## PbPt3Sn2 (R32, No. 155)
r2SCAN results
near-Fermi-level density of states (DOS, window half-width ≈ 0.4 eV): 0.383 states/eV per atom
Γ-point frequency of the computational cell's topmost phonon branch: 181.1 cm⁻¹
PtSn–PtPb mixing energy (P63/mmc endmembers as reference): 5.518 meV per atom